{"formula": "Hf2TiTe6", "case": "neutral Te monovacancy (V_Te) (next to 3 Hf) in a sheet, calculated in a cell of 27 atoms", "xc": "HSE06 hybrid DFT", "density of states within about 0.4 eV of the Fermi level [states/eV per atom]": 0.381}
{"formula": "TiAl3-type Pd3In", "sg": "I4/mmm", "case": "Re substituting for In, 1 in 8", "xc": "optB86b-vdW", "density of states within about 0.4 eV of the Fermi level [states/eV per atom]": 0.614}
{"formula": "Zr2VS4Te2", "sg": "Cm", "case": "neutral H interstitial, 27-atom cell", "xc": "HSE06+D3(BJ)", "density of states within about 0.4 eV of the Fermi level [states/eV per atom]": 0.117, "spin polarisation near the Fermi level [%]": 8.05, "net spin moment of the cell [μB]": 5.423, "largest spin moment on one atom [μB]": 1.862}
{"formula": "ordered Zr0.8Ti0.2N", "sg": "R-3m", "xc": "DFT-LDA", "density of states within about 0.4 eV of the Fermi level [states/eV per atom]": 0.358}
{"formula": "Ca2Zn2Bi3", "sg": "P-1", "case": "neutral Ca-on-Zn antisite (site 2 of 2), 28-atom cell", "xc": "HSE06 hybrid DFT", "remark": "doubtful: the average over energy may be far from the value at the Fermi level itself, and can even change the other way", "density of states within about 0.4 eV of the Fermi level [states/eV per atom]": 0.051}
{"formula": "1T-niobium disulphide", "sg": "P-3m1", "xc": "DFT-LDA", "density of states within about 0.4 eV of the Fermi level [states/eV per atom]": 0.553}
{"formula": "BaAg2In2", "sg": "Cmme", "case": "Cs incorporated on the Ba sublattice (Cs_Ba), substitution level 1/6", "xc": "r2SCAN meta-GGA", "density of states within about 0.4 eV of the Fermi level [states/eV per atom]": 0.562}
{"formula": "LiFePb2O6", "sg": "R3", "xc": "r2SCAN meta-GGA", "remark": "doubtful: the cells may be in different spin or electronic states, so their differences needn't come from the stated change", "density of states within about 0.4 eV of the Fermi level [states/eV per atom]": 0.114, "spin polarisation near the Fermi level [%]": 98.27, "largest spin moment on one atom [μB]": 3.972}
{"formula": "SrMoNiP2", "sg": "I-4m2", "case": "neutral Ni vacancy, 25-atom cell", "xc": "DFT (PBEsol)", "density of states within about 0.4 eV of the Fermi level [states/eV per atom]": 0.508}
{"formula": "Ba6Au3Cu9Zn2As10", "sg": "P1", "case": "middle pair", "xc": "DFT (PBEsol)", "density of states within about 0.4 eV of the Fermi level [states/eV per atom]": 0.293}
{"formula": "Y4ScAs5", "sg": "I4/m", "xc": "DFT-LDA", "density of states within about 0.4 eV of the Fermi level [states/eV per atom]": 0.131}
{"formula": "MoN (molybdenum mononitride)", "sg": "P3m1", "case": "Cd incorporated on the Mo sublattice (Cd_Mo), substitution level 1/18", "xc": "GAM", "density of states within about 0.4 eV of the Fermi level [states/eV per atom]": 0.544}
{"formula": "Sr2ZnGeN", "sg": "P-1", "case": "neutral Ge monovacancy (V_Ge), calculated in a cell of 30 atoms", "xc": "HSE06 hybrid DFT", "density of states within about 0.4 eV of the Fermi level [states/eV per atom]": 0.088}
{"formula": "Cs2RuCl4Br2", "sg": "I4/mmm", "xc": "DFT-LDA", "density of states within about 0.4 eV of the Fermi level [states/eV per atom]": 0.504, "spin polarisation near the Fermi level [%]": -64.88, "largest spin moment on one atom [μB]": 1.345}
{"formula": "CdO (cadmium(II) oxide)", "sg": "Fm-3m", "case": "As incorporated on the O sublattice (As_O), 6.25% As substitution", "xc": "r2SCAN meta-GGA", "density of states within about 0.4 eV of the Fermi level [states/eV per atom]": 0.229}
{"formula": "ZrMn6GaGe5", "sg": "P-6m2", "case": "Si incorporated on the Ge sublattice (Si_Ge) (site 4 of 4), substitution level 1/15", "xc": "optB88-vdW", "density of states within about 0.4 eV of the Fermi level [states/eV per atom]": 0.639, "spin polarisation near the Fermi level [%]": 21.84, "net spin moment of the cell [μB]": 34.59, "largest spin moment on one atom [μB]": 2.065}
{"formula": "HfZrBi", "sg": "I4mm", "case": "neutral antisite Zr on the Bi sublattice (Zr_Bi), calculated in a cell of 27 atoms", "xc": "rev-vdW-DF2", "density of states within about 0.4 eV of the Fermi level [states/eV per atom]": 0.864}
{"formula": "Ti2NbSi6", "sg": "C222", "case": "neutral H interstitial (H_i), calculated in a cell of 36 atoms", "xc": "DFT (PBEsol)", "density of states within about 0.4 eV of the Fermi level [states/eV per atom]": 0.300}
{"formula": "MoPd6Al", "sg": "P4/mmm", "case": "W substituting for Mo, 1 in 4", "xc": "rMS-RPBEl", "density of states within about 0.4 eV of the Fermi level [states/eV per atom]": 0.558, "spin polarisation near the Fermi level [%]": 29.35, "net spin moment of the cell [μB]": 4.011, "largest spin moment on one atom [μB]": 1.071}
{"formula": "Nb2TaV2Al", "sg": "C2/m", "xc": "mBEEF", "density of states within about 0.4 eV of the Fermi level [states/eV per atom]": 0.957, "energy of mixing from Nb2V3Al and Nb2Ta3Al in the R-3m structure [meV/atom]": -5.794}
{"formula": "BaBiO3", "sg": "P-1", "xc": "DFT (PBEsol)", "density of states within about 0.4 eV of the Fermi level [states/eV per atom]": 0.067}
{"formula": "ZrIrGa5", "sg": "P4/mmm", "xc": "HSE06 hybrid DFT", "density of states within about 0.4 eV of the Fermi level [states/eV per atom]": 0.302}
{"formula": "VWMoRu", "sg": "F-43m", "case": "Ti incorporated on the vanadium sublattice (Ti_V), substitution level 1/8", "xc": "DFT (PBEsol)", "density of states within about 0.4 eV of the Fermi level [states/eV per atom]": 0.942}
{"formula": "ZrTa7C4", "sg": "P3m1", "xc": "r2SCAN meta-GGA", "density of states within about 0.4 eV of the Fermi level [states/eV per atom]": 0.349}